DFT results

At the one-shot HSE06 on r²SCAN+rVV10 orbitals and geometries level, a free-standing (001) film of 6 cation layers cut from tetragonal (P42/nmc) Hf0.5Zr0.5O2 (indexed on a 3.6 × 3.6 × 5.2 Å cell, Hf and Zr in alternate planes, at -1.5% biaxial strain, bare) (remark: not checked against measurements; the k-mesh can miss a band edge) shows an ionisation energy I (mean of top and bottom faces) of 8.59 eV, an electron affinity averaged over both surfaces of 3.14 eV and a calculated electronic band gap (counting any surface states) of 5.45 eV.
At the r²SCAN+rVV10 level, an isolated slab with 8 metal-atom layers built from bulk ferroelectric Pca21 HfO2 in the (011) orientation (c-axis polarization, per 37 Å² cell: 1 extra F⁻ on the positive side, 1 extra H⁺ on the negative side) (remark: the same calculation in HSE06 missed its lab check; sensitive to the arrangement of H; the k-mesh can miss a band edge) shows an IP (bulk VBM, P⁺ surface) of 8.73 eV and an IE from the bulk valence band edge (P⁻ face) of 6.18 eV.
At the HSE06 on r²SCAN+rVV10 geometries level, an isolated slab with 6 metal-atom layers built from bulk ferroelectric Pca21 ZrO2 in the (010) orientation (1 by 2 cell, nothing adsorbed on either side, c is the polar direction) (remark: not checked against measurements; the k-mesh can miss a band edge) shows an ionization energy (IE) on the side with the higher vacuum energy of 8.84 eV, an E_vac − E_VBM at the surface with the lower E_vac of 8.09 eV, an electron affinity χ on the side with the higher vacuum level of 3.67 eV, an E_vac − E_CBM on the side where the vacuum level is lower of 2.92 eV and a calculated electronic band gap (counting any surface states) of 5.17 eV.
According to one-shot HSE06 on r²SCAN+rVV10 orbitals and geometries, a free-standing α-PbO2-type (Pbcn) TiO2(001) slab with 5 cation layers (hkl relative to a 4.5 Å × 5.5 Å × 4.9 Å cell, unpassivated) (remark: this method missed its lab check; the k-mesh can miss a band edge) has an ionisation potential from the bulk valence band maximum averaged over the two faces of 7.99 eV.
According to r²SCAN+rVV10, a free-standing (10-10) film of 6 cation layers cut from wurtzite (P63mc) AlN (2×1 cell, with 2 HCl taken up on each face per 31 Å² cell) (remark: the same calculation in HSE06 missed its lab check; sensitive to the arrangement of H; the k-mesh can miss a band edge) has an ionisation potential from the bulk valence band maximum averaged over the two faces of 8.42 eV.
At the one-shot HSE06 on r²SCAN+rVV10 orbitals and geometries level, an unsupported (10-10) nanosheet of 6 cation layers taken from the wurtzite polymorph of GaN (P6_3mc) (cell: 2×1, cell area: 33 Å², H2O uptake: 5 per face per cell) (remark: this method missed its lab check; some molecules are loosely bound and turn easily; sensitive to the arrangement of H; the k-mesh can miss a band edge) shows an ionisation potential from the bulk valence band maximum averaged over the two faces of 7.51 eV.
According to one-shot HSE06 on r²SCAN+rVV10 orbitals and geometries, an isolated slab with 6 metal-atom layers built from bulk ferroelectric Pca21 Hf0.5Zr0.5O2 in the (001) orientation (polar axis c, Hf and Zr in alternate planes, 1×2 cell, with 2 × (OH⁻ added on the positive face and H⁺ added on the negative face), doped with 1 La for Hf and 1 interstitial H per 53 Å² cell, dopants in the middle layers) (remark: not checked against measurements; includes a lasting rearrangement of the host; sensitive to the arrangement of H; the k-mesh can miss a band edge) has an ionization potential E_vac − E_VBM at the positively polarized surface of 7.59 eV, an ionization potential (IP) of the negative polar face of 7.62 eV, an electron affinity E_vac − E_C on the side with positive bound polarization charge of 2.33 eV, a depth of the conduction band minimum below the vacuum level of the negative polar face of 2.37 eV and a calculated electronic band gap (counting any surface states) of 5.26 eV.